Computed values

formula & system & functional & remark & ligand-uptake reaction energy [eV] \\
\hline
NiO (100) surface, no adsorbates & reaction NiCl2* + pyridine(g) → NiCl2(py)* (py = pyridine) at a top Ni atom (originally bonded to 5 O), 1.38 nm² cell & RPBE//r²SCAN+rVV10 & not checked against measurements & -0.12 \\
fluorinated (111) surface of cubic bixbyite Y$_{2}$O$_{3}$, 3.1 F atoms/nm² & reaction YH2* + F* + SiH4(g) → YH3* + SiH3F(g) at a top Y atom (originally bonded to 3 O and 3 F), 1.94 nm² cell & r²SCAN+rVV10 & not checked against measurements & 1.32 \\
glassy HfOF$_{2}$ & reaction HfH2* + F* + SiH4(g) → HfH3* + SiH3F(g) at a top Hf atom (originally bonded to 6 F), 1.39 nm² cell & r²SCAN+rVV10 & not checked against measurements; one site of one small amorphous model & 0.30 \\
β-ZrF$_{4}$(100) with one extra ZrF$_{4}$ unit & reaction Zr* + CO(g) → Zr(CO)* at the added Zr atom (originally bonded to 6 F), 1.54 nm² cell & RPBE//r²SCAN+rVV10 & not checked against measurements & -0.13 \\